{"compound": "bare rutile TiO2(110)", "system": "ordered monolayer of the thiol C11H25NS (R-SH → RS* + H*, R = 11-aminoundecyl, H* on a surface anion), 2.61 molecules per nm², 1 per cell", "method": "BEEF-vdW on rev-vdW-DF2 geometries", "remark": "not checked against measurements; sensitive to the slab's thickness", "reaction energy per molecule (from the uncoated surface and the gas, negative if favourable) [eV]": -1.15}
{"compound": "pristine Ir(111)", "system": "ordered monolayer of the thiol C11H24OS (R-SH → RS* + ½ H2, R = 11-hydroxyundecyl), 5.24 molecules per nm², 1 per cell", "method": "BEEF-vdW on rev-vdW-DF2 geometries", "remark": "not checked against measurements; a thicker slab probably binds a little more strongly", "reaction energy per molecule (from the uncoated surface and the gas, negative if favourable) [eV]": -1.82}
{"compound": "wurtzite ZnO, clean (10-10) surface", "system": "ordered monolayer of the amine C8H19N (R-NH2 → RNH2*, R = octyl), 2.98 molecules per nm², 1 per cell", "method": "optB88-vdW on rev-vdW-DF2 geometries", "remark": "not checked against measurements", "reaction energy per molecule (from the uncoated surface and the gas, negative if favourable) [eV]": -2.41}
{"compound": "pristine Re(0001)", "system": "ordered monolayer of the phosphonic acid C6H7O3P (R-PO(OH)2 → RPO3H* + ½ H2, R = phenyl), 5.08 molecules per nm², 2 per cell", "method": "rev-vdW-DF2", "remark": "not checked against measurements", "reaction energy per molecule (from the uncoated surface and the gas, negative if favourable) [eV]": -2.74, "reaction energy per area (from the uncoated surface and the gas, negative if favourable) [eV/nm²]": -13.9, "work function of the uncoated surface [eV]": 5.28}
{"compound": "bare tetragonal SrTiO3(001), SrO-ended", "system": "ordered monolayer of the amine C8H19N (R-NH2 → RNH2*, R = octyl), 4.95 molecules per nm², 3 per cell", "method": "r2SCAN+rVV10 on rev-vdW-DF2 geometries", "remark": "not checked against measurements", "reaction energy per molecule (from the uncoated surface and the gas, negative if favourable) [eV]": -1.39}
{"compound": "bare RuAl(110)", "system": "ordered monolayer of the amine C18H39N (R-NH2 → RNH2*, R = octadecyl), 3.99 molecules per nm², 1 per cell", "method": "BEEF-vdW on rev-vdW-DF2 geometries", "remark": "not checked against measurements; r2SCAN+rVV10's magnetism here may be an artefact", "reaction energy per molecule (from the uncoated surface and the gas, negative if favourable) [eV]": -1.70, "work function of the uncoated surface [eV]": 4.91}
{"compound": "bare NiAl(110)", "system": "ordered monolayer of the thiol C11H22S (R-SH → RS* + ½ H2, R = undec-10-enyl), 4.33 molecules per nm², 1 per cell", "method": "BEEF-vdW on rev-vdW-DF2 geometries", "remark": "not checked against measurements", "reaction energy per molecule (from the uncoated surface and the gas, negative if favourable) [eV]": -1.35, "work function of the uncoated surface [eV]": 4.93}
{"compound": "pristine Rh(111)", "system": "ordered monolayer of the phosphonic acid C11H25O3P (R-PO(OH)2 → RPO3H* + ½ H2, R = undecyl), 4.02 molecules per nm², 1 per cell", "method": "BEEF-vdW on rev-vdW-DF2 geometries", "remark": "not checked against measurements", "reaction energy per molecule (from the uncoated surface and the gas, negative if favourable) [eV]": -1.72, "work function of the uncoated surface [eV]": 5.37}